First-principles data

PBEsol+DMFT gives monoclinic Co2NiP6Si3 (space group C2, #5) a largest lasting moment of a d shell in the paramagnet of 0.298 μB, a largest instantaneous moment of a d shell of 1.423 μB and a mass enhancement of the quasiparticles of 1.374. PBEsol+DMFT gives RuPdAl2 (space group P4/mmm) a largest lasting moment of a d shell in the paramagnet of 0.062 μB, a largest instantaneous moment of a d shell of 1.362 μB and a mass enhancement of the quasiparticles of 1.065. PBEsol+DMFT gives cubic NNi3Sn (space group Pm-3m, #221) ((111) biaxial strain, ε = -3%) a largest lasting moment of a d shell in the paramagnet of 0.070 μB, a largest instantaneous moment of a d shell of 1.012 μB and a mass enhancement of the quasiparticles of 1.290. PBEsol+DMFT predicts that triclinic NbTa4 (space group P-1, #2) has a largest lasting moment of a d shell in the paramagnet of 0.128 μB, a largest instantaneous moment of a d shell of 1.728 μB and a mass enhancement of the quasiparticles of 1.023. PBEsol+DMFT predicts that hexagonal AgRu2 (space group P-6m2, #187) has a largest lasting moment of a d shell in the paramagnet of 0.529 μB, a largest instantaneous moment of a d shell of 1.661 μB and a mass enhancement of the quasiparticles of 1.428. PBEsol+DMFT gives orthorhombic CrIrTe (space group Cmcm, #63) (+2.4% shear, axes [010] and [001]) a largest lasting moment of a d shell in the paramagnet of 0.251 μB, a largest instantaneous moment of a d shell of 2.006 μB and a mass enhancement of the quasiparticles of 1.248. PBEsol+DMFT gives tetragonal BrCs2F5KMo (space group I4mm, #107) ((001) biaxial strain, ε = +1.5%) a largest lasting moment of a d shell in the paramagnet of 2.865 μB and a largest instantaneous moment of a d shell of 2.972 μB. PBEsol+DMFT predicts that tetragonal CaGe2Ru2Sr (space group P4mm, #99) has a largest lasting moment of a d shell in the paramagnet of 0.055 μB, a largest instantaneous moment of a d shell of 1.412 μB and a mass enhancement of the quasiparticles of 1.083. PBEsol+DMFT predicts that tetragonal MnSiZn (space group I4/mmm, #139) has a largest lasting moment of a d shell in the paramagnet of 0.479 μB, a largest instantaneous moment of a d shell of 1.901 μB and a mass enhancement of the quasiparticles of 1.523. PBEsol+DMFT gives orthorhombic CoGe2MnY (space group F222, #22) a largest lasting moment of a d shell in the paramagnet of 2.955 μB and a largest instantaneous moment of a d shell of 3.243 μB. PBEsol+DMFT gives LaCoAl5 (space group P4/mmm) a largest lasting moment of a d shell in the paramagnet of 0.061 μB, a largest instantaneous moment of a d shell of 1.347 μB and a mass enhancement of the quasiparticles of 1.096. PBEsol+DMFT predicts that epsilon-nickel nitride has a largest lasting moment of a d shell in the paramagnet of 0.100 μB, a largest instantaneous moment of a d shell of 1.073 μB and a mass enhancement of the quasiparticles of 1.544. PBEsol+DMFT gives monoclinic Ge4VW (space group C2/m, #12) a largest lasting moment of a d shell in the paramagnet of 0.260 μB, a largest instantaneous moment of a d shell of 1.877 μB and a mass enhancement of the quasiparticles of 1.185. PBEsol+DMFT gives tetragonal AuCuO4Pb2 (space group P4/mmm, #123) (using the Ba2CuAuO4 cell parameters) (remark: doubtful: the run may have ended in a false, metastable or unconverged electronic or spin state) a largest lasting moment of a d shell in the paramagnet of 0.021 μB, a largest instantaneous moment of a d shell of 0.402 μB and a mass enhancement of the quasiparticles of 1.002. PBEsol+DMFT gives tetragonal HfP2Ti3 (space group I4mm, #107) a largest lasting moment of a d shell in the paramagnet of 0.164 μB, a largest instantaneous moment of a d shell of 1.634 μB and a mass enhancement of the quasiparticles of 1.187. PBEsol+DMFT gives hexagonal CInTi2 (space group P63/mmc, #194) ((10-10) biaxial strain, ε = +1.2%) a largest lasting moment of a d shell in the paramagnet of 0.045 μB, a largest instantaneous moment of a d shell of 1.559 μB and a mass enhancement of the quasiparticles of 1.116. PBEsol+DMFT gives NaMnSb (space group P4/nmm) (-0.5% uniaxial strain along [100]) a largest lasting moment of a d shell in the paramagnet of 4.785 μB and a largest instantaneous moment of a d shell of 4.808 μB. PBEsol+DMFT predicts that MnSiO3 (space group R-3) (+0.8% biaxial strain in the (0001) plane) has a largest lasting moment of a d shell in the paramagnet of 4.849 μB and a largest instantaneous moment of a d shell of 4.864 μB. PBEsol+DMFT gives orthorhombic Lu2NiZn (space group Amm2, #38) a largest lasting moment of a d shell in the paramagnet of 0.030 μB, a largest instantaneous moment of a d shell of 1.004 μB and a mass enhancement of the quasiparticles of 1.044. PBEsol+DMFT predicts that orthorhombic Al5Mn (space group Amm2, #38) has a largest lasting moment of a d shell in the paramagnet of 0.319 μB, a largest instantaneous moment of a d shell of 2.009 μB and a mass enhancement of the quasiparticles of 1.321. PBEsol+DMFT predicts that cubic Pd7Sn (space group Fm-3m, #225) has a largest lasting moment of a d shell in the paramagnet of 0.074 μB, a largest instantaneous moment of a d shell of 0.713 μB and a mass enhancement of the quasiparticles of 1.134. PBEsol+DMFT predicts that TaTi2N3 (space group P31m) has a largest lasting moment of a d shell in the paramagnet of 0.121 μB, a largest instantaneous moment of a d shell of 1.461 μB and a mass enhancement of the quasiparticles of 1.108. PBEsol+DMFT predicts that rhombohedral Al3GaNb2 (space group R-3m, #166) has a largest lasting moment of a d shell in the paramagnet of 0.133 μB, a largest instantaneous moment of a d shell of 1.753 μB and a mass enhancement of the quasiparticles of 1.099. PBEsol+DMFT predicts that orthorhombic Fe3Ga (space group Immm, #71) (+1% strain applied along the [010] axis) has a largest lasting moment of a d shell in the paramagnet of 1.814 μB and a largest instantaneous moment of a d shell of 2.353 μB. PBEsol+DMFT predicts that cubic PtRu3 (space group Pm-3m, #221) (using the Fe3Pt cell parameters) has a largest lasting moment of a d shell in the paramagnet of 0.130 μB, a largest instantaneous moment of a d shell of 1.570 μB and a mass enhancement of the quasiparticles of 1.192. PBEsol+DMFT gives monoclinic MnTe5 (space group P2/m, #10) a largest lasting moment of a d shell in the paramagnet of 3.812 μB and a largest instantaneous moment of a d shell of 3.910 μB. PBEsol+DMFT predicts that tetragonal Cu2MgTe4V (space group I-42m, #121) has a largest lasting moment of a d shell in the paramagnet of 1.743 μB, a largest instantaneous moment of a d shell of 2.407 μB and a mass enhancement of the quasiparticles of 2.797. PBEsol+DMFT gives VTe2 (space group P-6m2) a largest lasting moment of a d shell in the paramagnet of 0.797 μB, a largest instantaneous moment of a d shell of 2.010 μB and a mass enhancement of the quasiparticles of 1.834. PBEsol+DMFT predicts that hexagonal Hf2N6TiZr3 (space group P-62m, #189) has a largest lasting moment of a d shell in the paramagnet of 0.100 μB, a largest instantaneous moment of a d shell of 1.414 μB and a mass enhancement of the quasiparticles of 1.050. PBEsol+DMFT gives orthorhombic As2CoLaNi (space group F222, #22) a largest lasting moment of a d shell in the paramagnet of 0.477 μB, a largest instantaneous moment of a d shell of 1.426 μB and a mass enhancement of the quasiparticles of 1.627. PBEsol+DMFT predicts that ScPdP (space group F-43m) has a largest lasting moment of a d shell in the paramagnet of 0.007 μB and a largest instantaneous moment of a d shell of 0.795 μB. PBEsol+DMFT gives rhombohedral CrInO2 (space group R-3m, #166) (+1.5% (11-20) biaxial strain, out-of-plane dimension fixed) a largest lasting moment of a d shell in the paramagnet of 2.935 μB and a largest instantaneous moment of a d shell of 3.077 μB.